DFT results

Task: estimate the r2SCAN result for an O atom (bonded to 1 In, 1 Ga and 1 Zn; 3.31 Å from the defect) at an O vacancy holding one H (charge +1; as H on metal; the missing O was bonded to 2 In and 1 Ga; nearest metals Ga at 1.9 Å, In at 2.4 Å, In at 2.9 Å, Zn at 3.3 Å and Zn at 4.0 Å) in low-density amorphous structure of InGaZnO₄ at 4.75 grams per cubic centimetre (remark: such values missed their lab check; a learned potential made the glass).
Answer: quadrupole coupling C_Q of ¹⁷O 5.75 MHz and field-gradient asymmetry η 0.82